Calculations on the band of the O-H stretch of weakly hydrogen-bonded OH bonded to Si (the higher in wavenumber of 2 such; 3 modes per cell) at the reacting site after the step O-SiMe3* + [AlMe2(OiPr)]2 → O-Al2Me3(OiPr)2* + SiMe4 (earlier: SiMe3(NMe2) binds at O-H and loses NMe2 as HNMe2) on α-cristobalite SiO2(101) with 4.9 single silanols per nm² (1.6 nm² cell) with DFT-PBEsol (remark: the product may have lower forms) yield an average length of the stretching bonds of 0.978 angstrom. Calculations on the band of the symmetric C-H stretch of CH3 bonded to N (the higher in wavenumber of 2 such; 2 modes per cell) at the reacting site after the step SiMe2(NMe2)2 → SiMe2(NMe2)* + NMe2* on pristine m-HfO2(-111) surface (1.3 nm² cell) with rev-vdW-DF2 (remark: the product may have lower forms) yield an average length of the stretching bonds of 1.105 angstrom. Calculations on the band of the O-H stretch of hydrogen-bonded OH bonded to Ga and In (one mode per cell) at the reacting site before the step O-GaMe2* + H2O → O-GaMe(OH)* + CH4 (earlier: GaMe3 binds at O-H and loses Me as CH4) on amorphous InGaZnO4 surface model (OH coverage = 6.9 nm⁻²) (1.2 nm² cell) with DFT-PBEsol (remark: one small patch, and a learned potential made the glass) yield an average length of the stretching bonds of 1.002 angstrom. Calculations on the band of the antisymmetric Mo-N stretch of NH2 bonded to two Mo (2 modes per cell) at the reacting site after the step N2H4 → NH2* + NH2* (N2H4 dissociates at its N-N bond) on adsorbate-free Mo(110) (1.1 nm² cell) with r2SCAN+rVV10 (remark: the product may have lower forms) yield an average length of the stretching bonds of 2.177 angstrom and a Cartesian harmonic force constant k coupling the two atoms along their bond of 7.1 eV/Å².